Computed values

At the r2SCAN level, LiInW₂O₈ (lithium indium double tungstate) (C2/c) shows a shear modulus of 52 GPa and a Young's modulus of 133 GPa.
According to r2SCAN+U, Li₂BaMnV₂O₈ (P-3) (remark: the magnetic order is undecided) has a largest atomic moment of 4.22 μB, a magnetisation of 0.00 T and a lead of parallel spins over the best other order of 0.0 meV per magnetic atom.